Calculated properties

| Compound | Symmetry | Case | Functional | Result |
|---|---|---|---|---|
| (102)-oriented SnMgAsP surface | I2₁2₁2₁ | - | r2SCAN+rVV10 | ionization potential 5.37 eV |
| In₈Te₃Se₁₆S | I4/m | - | r2SCAN+rVV10 | volume 27.9 Å³ per atom |
| Cu3TaTe2S2 | Cmm2 | - | HSE06 | calculated least direct gap 2.46 eV; calculated band gap with spin-orbit coupling 1.86 eV |
| rutile TiO2 | P42/mnm | interstitial He | r2SCAN | binding energy of one added He atom -1.86 eV; volume that one added He atom takes up 4.4 Å³; change of the cell's net moment with one He atom added 0.00 μB |
| InYTe₂ | R3m | - | r2SCAN+rVV10 | bulk modulus 33 GPa |
| (001)-oriented SnNi₃ surface | Pmmn | no spin | r2SCAN | surface energy 1.44 J/m² |
| Co₂K₆O₇ | P2₁/c | - | r2SCAN+U | bulk modulus 39 GPa |
| Zr10Ga3Sb3 | P-62m | - | r2SCAN+rVV10 | density 7.28 g/cm³; energy above competing phases 21 meV/atom; cohesive energy 5.58 eV/atom; states at Fermi level 0.46 per eV per atom |
| (210)-oriented RhNbP surface | Pnma | - | the study of adsorption in HSE06+D4 (starting from r2SCAN's structures) | adsorption energy of H by HSE06+D4 -0.87 eV; adsorption energy of CO by HSE06+D4 -1.92 eV; adsorption energy of H less that of CO by HSE06+D4 1.04 eV |
| PtNa₂S₂ | Cmc2₁ | - | the study of doping limits (r2SCAN, against HSE06's band edges) | n-type doping limit below the conduction-band bottom 0.313 eV; p-type doping limit above the valence-band top -0.68 eV |
| LaLuTa₂P₄O₂₄S₂ | P1 | - | HSE06 | net moment 0.00 μB per atom |
| (001)-oriented Cs₃SbI surface | C2/m | sites: 1 | the study of adsorption in the RPA (on RPBE's orbitals and r2SCAN+rVV10's structures) | adsorption energy of CO in the RPA -0.07 eV |
| CdBeSi₂P₄ | I-4 | Ge substitutional on Be | the study of a defect in HSE06 (with r2SCAN's lattice and size correction) | defect's donor level by HSE06, below the conduction-band bottom 0.62 eV; defect's deepest level by HSE06, from the nearer band edge 0.91 eV |
| Tl4SnI6 | Pbam | neutral I vacancy | r2SCAN+rVV10 | change of the net moment by a vacancy 1 μB |
| gallium(III) arsenate (GaAsO₄) | C222₁ | (110)-oriented surface | r2SCAN | surface energy 0.81 J/m² |
| Zn₄Te₃Se | P-43m | - | r2SCAN+rVV10 | net moment 0.00 μB per atom |